hexagonal GaN, (N_i + B_Ga) complex, charge 0, Cs symmetry, local vibrational mode: the 4th highest of 10
functional: DFT-r2SCAN
remark: may lie within the host's longitudinal optical band
fraction of the mode's kinetic energy on one N atom 1.66 Å from the defect B atom: 0.55
fraction of the mode's kinetic energy localized on the defect's B atom: 0.21
KE(N)/KE(mode) for N at 1.64 Å from defect B (higher ratio of 2 such atoms): 0.02
fraction of the mode's kinetic energy on an N atom 1.64 Å from the defect's B (smaller fraction of 2 such atoms): 0.02
inclination to the c axis of the motion of the boron atom in the defect: 89 degrees

zinc-blende ZnSe, point defect H_i, charge -1, C2v symmetry, local vibrational mode: the 3rd highest of 3, a bend or wag of H across its bonds to Zn and Zn
functional: DFT-r2SCAN
remark: the structure may be metastable in r2SCAN
fraction of the mode's kinetic energy localized on the defect's H atom: 0.99
displacement angle θ relative to ⟨110⟩ (defect H): 0 degrees